Simulation summary

Within PET-OMat-S (machine-learned potential), ZrTiVN4 (Cmc21) (remark: doubtful: the cell and its end members may not have kept one structure) is found to have a mixing enthalpy with respect to Cmcm ZrTi₂N₄ and Cmcm ZrV₂N₄ of -10.81 meV per atom.